formula & symmetry & method & volume per atom [Å3/atom] \\
\hline
orthorhombic KYMnO₄ & Pbcm & r2SCAN meta-GGA & 12.7 \\
Zr3W2C4 & P-3m1 & r2SCAN meta-GGA & 12.8 \\
monoclinic Bi₄TeS₅ & P2/m & r2SCAN+rVV10 & 27.6 \\
Tb2Tc3Ga & R-3m & r2SCAN meta-GGA & 18.3 \\